| crystal | symmetry | case | method | remark | heat of formation [eV per atom] |
|---|---|---|---|---|---|
| ZnHg2TeSe2 | Cmc21 | - | PBEsol | - | -0.29 |
| Ni2AlB2 | Cmmm | - | r²SCAN | - | -0.24 |
| orthorhombic Co2PtNi3 | Amm2 | - | PBEsol | - | -0.01 |
| Sc4Hf2TlIn | P4/mmm | 3 + 3 superlattice | r²SCAN | - | -0.23 |
| SrAuBi | P63mc | - | optB86b-vdW | doubtful: it includes the strain energy of another functional's geometry | -0.75 |
| trigonal Na2SrSe2 | P-3m1 | - | WC | doubtful: it includes the strain energy of another functional's geometry | -1.54 |
| rhombohedral BaSrFeRuO6 | R-3m | superlattice with a 2 + 2 repeat | OFR2 | doubtful: it includes the strain energy of another functional's geometry | -2.03 |
| tetragonal Y4Zn2MgAl | P4/mmm | superlattice with a 1 + 1 repeat | HSE06 | doubtful: it includes the strain energy of another functional's geometry | -0.37 |